When the hafnium interstitial (Hf_i) in diamond cubic elemental silicon (space group Fd-3m) (charge +2, spin 1, about C3v symmetry, nucleus: Hf with 10 Si at 2.52 to 2.85 Å, part of the defect and with the most spin) is calculated with HSE06 (remark: hardly checked against measurements for such a metal; the ground state is unsure; the orbital term is left out, and may be large; the isotropic part lacks core polarization), the ¹⁷⁷Hf principal hyperfine coupling constant (smallest in magnitude) is -1.60 MHz, the ¹⁷⁷Hf HFC principal value Aii (second largest in magnitude) is -1.60 MHz and the ¹⁷⁷Hf principal hyperfine coupling constant (largest in magnitude) is -8.12 MHz.

We ran PBEsol + transition-state theory with r²SCAN vibrations on a titanium-site vacancy (V_Ti) in Al2Ti (space group Cmmm) (a < b setting) (remark: the same calculation in r2SCAN missed its lab check on diffusion in compounds) and found that its log10(D_defect,b / cm² s⁻¹) at 300 °C is -21.5.